First-principles data

| formula | symmetry | theory | density [g/cm³] | energy above competing phases [meV/atom] | cohesive energy [eV/atom] | states at Fermi level [per eV per atom] |
|---|---|---|---|---|---|---|
| CoRhGe | Pnma | r2SCAN | 10.01 | 130 | 4.92 | 0.67 |